When the (110) intermetallic Y5Pd4In surface (P4/mmm, no. 123) (9.9 Å thick film) is calculated with MACE-MPA-0 (machine-learned potential), the surface energy σ is 0.8 J m-2.

When the (11-20) surface of SrAu2Ga (P63/mmc) (11.3 Å film) is calculated with r²SCAN+SOC (remark: doubtful: it includes the strain energy of another functional's geometry), the surface energy σ is 0.8 J m-2.

We ran HSE06 on the (010) surface of zirconium tantalum molybdenum carbide (Zr2Ta2MoC5) (Imm2, no. 44) (9.0 Å thick film) (remark: doubtful: it includes the strain energy of another functional's geometry) and found that its surface energy σ is 1.5 J m-2.

We ran PBEsol on the (10-10) C14 Laves phase Tc2Sc surface (P63/mmc, no. 194) (9.0 Å thick film) and found that its surface energy σ is 2.4 J m-2.

When the (100) surface of Pt8Al (I4/mmm) (8.3 Å film) is calculated with SG4 (remark: doubtful: it includes the strain energy of another functional's geometry), the surface energy σ is 2.5 J m-2.

We ran optB88-vdW on the (110) intermetallic CaZnSn surface (F-43m, no. 216) (11.7 Å thick film) (remark: doubtful: it includes the strain energy of another functional's geometry) and found that its surface energy σ is 0.9 J m-2.

When the (010) surface of BaCuCrTe3 (P21/m) (8.4 Å film) is calculated with optB88-vdW (remark: doubtful: it includes the strain energy of another functional's geometry), the surface energy σ is 0.6 J m-2.

We ran EAM (force field) on the (100) intermetallic Co2AgCu surface (I4/mmm, no. 139) (3.6 Å thick film) and found that its surface energy σ is 1.5 J m-2.

We ran vdW-DF3-opt2 on the (110) surface of IrGaGe2 (Cmcm) (7.1 Å film) (remark: doubtful: it includes the strain energy of another functional's geometry) and found that its surface energy σ is 1.3 J m-2.

We ran r2SCAN on the (311) intermetallic CrIr3 surface (Pm-3m, no. 221) (3.4 Å thick film) (remark: doubtful) and found that its surface energy σ is 3.0 J m-2.

We ran PBEsol on the (101) surface of manganese cobalt gallium carbide (Mn2Co4Ga2C) (I4/mmm, no. 139) (8.4 Å thick film) and found that its surface energy σ is 2.2 J m-2.

When the (101) intermetallic Ta5W4Al surface (P4/mmm, no. 123) (9.6 Å thick film) is calculated with PET-OMat-S (machine-learned potential), the surface energy σ is 3.1 J m-2.

We ran r2SCAN on the (001) surface of strontium lanthanum tin oxide (SrLa2SnO6) (P21/c, no. 14) (12.0 Å thick film) and found that its surface energy σ is 0.9 J m-2.

We ran PBEsol on the (010) CoPTe surface (P21/c, no. 14) (11.5 Å thick film) and found that its surface energy σ is 1.2 J m-2.

We ran HSE06 on the (010) CrLaOSe2 surface (C2/m, no. 12) (5.8 Å thick film) (remark: doubtful: it includes the strain energy of another functional's geometry) and found that its surface energy σ is 0.9 J m-2.

We ran PET-OMat-S (machine-learned potential) on the (11-20) Nb3ZrCN3 surface (P3m1, no. 156) (7.6 Å thick film) and found that its surface energy σ is 2.4 J m-2.

When the (101) U2SbN2 surface (I4/mmm, no. 139) (3.6 Å thick film) is calculated with HSE06 (remark: doubtful: it includes the strain energy of another functional's geometry), the surface energy σ is 1.0 J m-2.

When the (010) intermetallic NbW2Mo3 surface (Cmmm, no. 65) (9.5 Å thick film) is calculated with PET-MAD-S 1.6 (machine-learned potential), the surface energy σ is 3.8 J m-2.

When the (001) surface of TiNiAl2 (Cmcm) (9.4 Å film) is calculated with HSE06 (remark: doubtful: it includes the strain energy of another functional's geometry), the surface energy σ is 2.4 J m-2.

We ran SevenNet-l3i5 (machine-learned potential) on the (100) surface of ZnSeF (C2) (13.6 Å film) and found that its surface energy σ is 0.2 J m-2.

When the (11-20) Al2Ga3P3Sb2 surface (R3m, no. 160) (6.1 Å thick film) is calculated with MACE-MPA-0 (machine-learned potential), the surface energy σ is 0.5 J m-2.

When the (100) In5PAs2Sb2 surface (I-4m2, no. 119) (6.6 Å thick film) is calculated with PBEsol, the surface energy σ is 0.5 J m-2.

We ran r2SCAN on the (100) surface of SrIn5 (Cmmm) (9.4 Å film) and found that its surface energy σ is 0.5 J m-2.

We ran EAM (force field) on the (11-20) surface of CoPdNi3 (R3m) (7.6 Å film) and found that its surface energy σ is 1.9 J m-2.

We ran HSE06 on the (10-10) Zr8NO2 surface (P-3m1, no. 164) (17.5 Å thick film) (remark: doubtful: it includes the strain energy of another functional's geometry) and found that its surface energy σ is 1.6 J m-2.

We ran MACE-MPA-0 (machine-learned potential) on the (10-10) intermetallic PdAgSn2 surface (P-3m1, no. 164) (10.8 Å thick film) and found that its surface energy σ is 0.6 J m-2.

When the (110) surface of ZrPdIn2 (P4/mmm) (6.8 Å film) is calculated with PBEsol, the surface energy σ is 1.3 J m-2.

When the (001) intermetallic Sr2Pt2Al3 surface (C2/m, no. 12) (19.4 Å thick film) is calculated with PBEsol, the surface energy σ is 1.1 J m-2.

We ran EAM (force field) on the (110) surface of MgZrPd2 (Fm-3m) (4.6 Å film) and found that its surface energy σ is 1.3 J m-2.

We ran PET-OMat-S (machine-learned potential) on the (0001) intermetallic Sc4Pd2Al surface (R-3m, no. 166) (14.7 Å thick film) and found that its surface energy σ is 0.9 J m-2.

When the (100) surface of beryllium cadmium telluride (BeCd3Te4) (I-42m, no. 121) (15.7 Å thick film) is calculated with r²SCAN+SOC (remark: doubtful: it includes the strain energy of another functional's geometry), the surface energy σ is 0.7 J m-2.

We ran r²SCAN+D3(BJ)-ATM on the (10-10) intermetallic SrCa2MgAu4 surface (R-3m, no. 166) (4.3 Å thick film) (remark: doubtful: it includes the strain energy of another functional's geometry) and found that its surface energy σ is 0.8 J m-2.